DFT results

phenol adsorbed on α-quartz SiO2(0001) with 9.7 geminal silanols per nm², molecularly adsorbed at 0.70 per nm²
functional: r2SCAN+rVV10
slab deformation energy: 0.28 eV
adsorbate distortion energy: 0.04 eV
interaction energy between the deformed adsorbate and the deformed surface: -1.00 eV
nonlocal dispersion component of E_ads: -0.27 eV